With transition-state theory with Eckart tunneling on ωB97M-V//ωB97X-D3(BJ), we obtain for the gas-phase silylation Ga(C2H5)3 + Si2H6 → Ga(C2H5)2(SiH3) + SiH3CH2CH3 (remark: not checked against measurements) a base-10 logarithm of the limiting high-pressure rate constant k∞ in cm³ molecule⁻¹ s⁻¹ at 100 °C of -33.8, a base-10 logarithm of the limiting high-pressure rate constant k∞ in cm³ molecule⁻¹ s⁻¹ at 200 °C of -29.9, a base-10 logarithm of the limiting high-pressure rate constant k∞ in cm³ molecule⁻¹ s⁻¹ at 300 °C of -27.3 and a base-10 logarithm of the limiting high-pressure rate constant k∞ in cm³ molecule⁻¹ s⁻¹ at 400 °C of -25.5.
Calculations on gas-phase HCl activation by Rh(CH₂CHCH₂)(CO)₂ through oxidative addition to yield RhH(CH₂CHCH₂)Cl(CO)₂ with transition-state theory with Eckart tunneling on ωB97M-V//ωB97X-D3(BJ) (remark: this method missed its lab check on rates; may be far slower at low pressure) yield a base-10 logarithm of the limiting high-pressure rate constant k∞ in cm³ molecule⁻¹ s⁻¹ at 100 °C of -21.6, a base-10 logarithm of the limiting high-pressure rate constant k∞ in cm³ molecule⁻¹ s⁻¹ at 200 °C of -19.8, a base-10 logarithm of the limiting high-pressure rate constant k∞ in cm³ molecule⁻¹ s⁻¹ at 300 °C of -18.6 and a base-10 logarithm of the limiting high-pressure rate constant k∞ in cm³ molecule⁻¹ s⁻¹ at 400 °C of -17.7.
Calculations on the ligand-exchange pathway from IrF₆ + Zn(C₂H₅)₂ to Ir(C₂H₅)F₅ + Zn(C₂H₅)F in the gas phase with transition-state theory with Eckart tunneling on r²SCAN-D4//ωB97X-D3(BJ) (remark: not checked against measurements; in ωB97M-V at 300 °C it's limited by collisions, so only an upper bound; one step's saddle wasn't found in DFT; overstated, as the saddle lies below the reactants; the pair may be trapped as a complex; strong spin-orbit coupling is left out) yield a base-10 logarithm of the limiting high-pressure rate constant k∞ in cm³ molecule⁻¹ s⁻¹ at 100 °C of -9.6, a base-10 logarithm of the limiting high-pressure rate constant k∞ in cm³ molecule⁻¹ s⁻¹ at 200 °C of -9.6, a base-10 logarithm of the limiting high-pressure rate constant k∞ in cm³ molecule⁻¹ s⁻¹ at 300 °C of -9.5 and a base-10 logarithm of the limiting high-pressure rate constant k∞ in cm³ molecule⁻¹ s⁻¹ at 400 °C of -9.5.
With transition-state theory with Eckart tunneling on PBE0-D3(BJ)//ωB97X-D3(BJ), we obtain for the gas-phase ligand exchange Ni(CH2CHCH2)2 + SiH2Cl2 → Ni(CH2CHCH2)Cl + SiH2ClCH2CHCH2 (remark: not checked against measurements) a base-10 logarithm of the limiting high-pressure rate constant k∞ in cm³ molecule⁻¹ s⁻¹ at 100 °C of -25.2, a base-10 logarithm of the limiting high-pressure rate constant k∞ in cm³ molecule⁻¹ s⁻¹ at 200 °C of -23.1, a base-10 logarithm of the limiting high-pressure rate constant k∞ in cm³ molecule⁻¹ s⁻¹ at 300 °C of -21.7 and a base-10 logarithm of the limiting high-pressure rate constant k∞ in cm³ molecule⁻¹ s⁻¹ at 400 °C of -20.7.